Calculated properties

DFT (r2SCAN) run on orthorhombic OTi2Zr (space group Cmmm) finished: shear modulus of elasticity = 98 GPa, Young's modulus of elasticity = 242 GPa
r2SCAN+rVV10 run on orthorhombic Ag8Se (space group Cmmm) finished: shear modulus of elasticity = 26 GPa, Young's modulus of elasticity = 70 GPa
DFT (r2SCAN) run on double perovskite La2NiO6Pt finished: shear modulus of elasticity = 61 GPa, Young's modulus of elasticity = 162 GPa
DFT (r2SCAN) run on orthorhombic AlGa3Mg3 (space group Imm2) finished: shear modulus of elasticity = 13 GPa, Young's modulus of elasticity = 35 GPa
r2SCAN+rVV10 run on orthorhombic Na2SiO3 (sodium metasilicate) (space group Cmc2_1) finished: shear modulus of elasticity = 37 GPa, Young's modulus of elasticity = 95 GPa
r2SCAN+rVV10 run on orthorhombic CaSb2Sr2 (space group Ibam) finished: shear modulus of elasticity = 16 GPa, Young's modulus of elasticity = 42 GPa
r2SCAN+rVV10 run on hexagonal Pt2Sn2Zn3 (space group P6_3/mmc) finished: shear modulus of elasticity = 43 GPa, Young's modulus of elasticity = 117 GPa
DFT (r2SCAN) run on orthorhombic CeO5V2 (space group Pbam) finished: shear modulus of elasticity = 74 GPa, Young's modulus of elasticity = 195 GPa